First-principles data

| Formula | Space group | Case | Functional | Remark | Top optical phonon [cm⁻¹] |
|---|---|---|---|---|---|
| AgAlSe2 | P42/m | - | PET-OMAD-S (machine-learned potential) | without LO-TO splitting | 420 |
| MnAg2AuS4 | I-42m | +0.5% biaxial strain in the (001) plane | GGA-PBEsol | without LO-TO splitting | 400 |